amorphous SiO2 with 4.1 OH per nm², reaction [C4H12NSi]* + Mo(cht)(CO)3 → [C4H12NSi]Mo(cht)(CO)2* + CO (Mo(cht)(CO)3 = tricarbonyl(cycloheptatriene)molybdenum) at a full inhibitor layer of bis(dimethylamino)dimethylsilane (bound by SiMe2(NMe2)2 + H* → SiC4H12N* + C2H7N; 2.1 per nm²), less one molecule per cell,, 1.45 nm² cell / HSE06-D3(BJ)//r²SCAN+rVV10 (remark: not checked against measurements; a lower path may exist; from a constrained structure, not a true saddle; one patch of a glass that a learned potential made; the constraint may raise the top; the reference layer relaxed to a lower form; the slab has a lower form) / ETS relative to the separated reactants: 1.23 eV / activation energy Ea referenced to the adsorbed state: 2.09 eV